{"formula": "Hf2SnSiO8", "sg": "Pc, #7", "case": "m/n superlattice, m = 2, n = 2", "xc": "GGA-PBE", "electron effective mass [m_e]": 0.45}